Re3OsN (P-6m2) by r2SCAN -> modulus of elasticity in shear 229 GPa, modulus of elasticity 581 GPa
clausthalite (PbSe) by the RPA on formation and cohesion (on r2SCAN's orbitals) -> ACFDT-RPA formation energy -0.63 eV atom⁻¹, atomisation energy per atom within the random phase approximation (RPA) 3.31 eV atom⁻¹ [measured: formation enthalpy -99.5 kJ/mol (298.15 K, recalculated from 473-573 K data, electrochemical cell), cohesive energy 523 kJ/mol (heats of formation)]
CaMnFeNbN4 (P-421m) by r2SCAN -> D_calc 5.23 g/cm3, energy above the convex hull of competing phases 36 meV per atom, cohesion energy 5.30 eV atom⁻¹
CaLa₃Mg₅ (P4/nmm, tetragonal) by r2SCAN (remark: the magnetic order is undecided) -> maximum magnetic moment on an individual atom 0.13 μ_B, saturation magnetic polarisation Js 0.00 T, magnitude of the spin polarization at the Fermi level 1 %, lowest energy among non-FM spin configurations, referenced to FM 2 meV per magnetic atom